Simulation summary

| compound | system | method | result |
|---|---|---|---|
| antipolar orthorhombic (Pbca) Hf0.25Zr0.75O2 doped with 6.25 cat.% Sr, charge-compensated by oxygen vacancies on 3.12% of the O sites | stress-free, one quasi-random Zr23Hf7Sr2O62 cell | r2SCAN+rVV10 | effective coordination number of Sr 6.1; average bond distance of Sr to its bonded neighbors 2.466 Å; effective coordination number of Zr 6.5; average bond distance of Zr to its bonded neighbors 2.140 Å; effective coordination number of Hf 6.7; average bond distance of Hf to its bonded neighbors 2.128 Å |
| polar orthorhombic (Pca21) Hf0.5Zr0.5O2 with Sr on 3.12% of the cation sites and compensating vacancies on 1.56% of the O sites | clamped to the polar phase's (001) plane at -1% biaxial strain, in its own lowest orientation, one quasi-random Zr16Hf15SrO63 cell | r2SCAN+rVV10 | effective coordination number of Sr 6.3; average bond distance of Sr to its bonded neighbors 2.432 Å; effective coordination number of Hf 6.7; average bond distance of Hf to its bonded neighbors 2.121 Å; effective coordination number of Zr 6.6; average bond distance of Zr to its bonded neighbors 2.136 Å |